Compound; Symmetry; System; Functional; Remark; log10 diffusivity (m²/s, T = 100 °C); log10 diffusivity (m²/s, T = 400 °C); log10 diffusivity (m²/s, T = 800 °C); Activation energy for diffusion from the Arrhenius slope at 400 °C [eV]; Common logarithm of the diffusion frequency factor D₀ in m²/s at 400 °C
hexagonal WC (tungsten carbide); P-6m2; interstitial phosphorus (P_i) diffusion, at rest P takes a site of C and pushes that atom out, in the slowest direction, along [001]; r²SCAN+rVV10 + harmonic transition-state theory on rescaled r²SCAN geometries and vibrations; "not checked against measurements; the small cell strains the interstitial, raising its energy; the small cell strains the saddle, raising its energy; the barrier within one plane is at rougher settings; one saddle of the network is mostly a move of host atoms, with an assumed prefactor; one hop wasn't confirmed by a DFT saddle, so a barrier may be higher; most of the impurity would be trapped at vacancies, so a measured diffusivity would be lower"; -67.4; -40.4; -27.9; 4.48; -6.9
Ni3Al; Pm-3m; N migration by the interstitial mechanism; RPBE + harmonic transition-state theory on rescaled r²SCAN geometries and vibrations; "not checked against measurements; run without spin, though r2SCAN would give the crystal moments"; -33.1; -20.6; -14.8; 2.07; -5.1
tetragonal Ru2Al3; I4/mmm; interstitial helium (He_i) diffusion, in the slowest direction, along [001]; PBEsol + harmonic transition-state theory on rescaled r²SCAN geometries and vibrations; "not checked against measurements; most of the impurity would be trapped at vacancies, so a measured diffusivity would be lower; reaching this path from the most stable site may cost more"; -20.5; -13.9; -10.9; 1.09; -5.7
ScAl; Pm-3m; He migration by the interstitial mechanism; PBEsol + harmonic transition-state theory on rescaled r²SCAN geometries and vibrations; "not checked against measurements; most of the impurity would be trapped at vacancies, so a measured diffusivity would be lower"; -11.3; -9.0; -7.9; 0.38; -6.1
orthorhombic MoN (molybdenum mononitride); Pnma; interstitial boron (B_i) diffusion, at rest B takes a site of N and pushes that atom out, in the fastest direction, along [001]; RPBE + harmonic transition-state theory on rescaled r²SCAN geometries and vibrations; "not checked against measurements; most of the impurity would be trapped at vacancies, so a measured diffusivity would be lower"; -23.9; -16.0; -12.3; 1.31; -6.2